Computed values

β-strontium disilicide (I41/amd), (110) surface, 7.8 Å thin film by r2SCAN -> work function 3.3 eV
InAl3 (Pmmm), (110) surface, 7.2 Å thin film by PBE (remark: doubtful) -> density of states within about 0.2 eV of the Fermi level 0.484 states/eV per atom
Ge3Si8P (Cm), closely spaced impurity pair by PBE (remark: doubtful) -> interaction energy of the pair (negative for attraction) 0.080 eV
Cu3Au-type PdAu3 by PBEsol -> energy of mixing from Au and Pd in the Fm-3m structure -50.74 meV/atom
In3GaP2As2 (Pmm2), neutral As vacancy (V(As)) (next to 4 In), 32-atom simulation cell by r2SCAN (remark: doubtful: the moment doesn't fit the electron count, so bands are partly filled on this k-mesh) -> net spin moment of the cell 0.706 μB, largest spin moment on one atom 0.077 μB
MgCd, (110) surface slab, approximately 8 Å thick, with Ca on the outermost Cd sites by PBE -> density of states within about 0.2 eV of the Fermi level 0.498 states/eV per atom
In (indium) (P63/mmc), Sn at a substitutional site (Sn(In)) (site 2 of 2), 25% Sn doping by PBE -> density of states within about 0.4 eV of the Fermi level 0.478 states/eV per atom
Bi4O4Cl3Br (Amm2), sheet, 1 layer by r2SCAN+D4 -> electron affinity 4.6 eV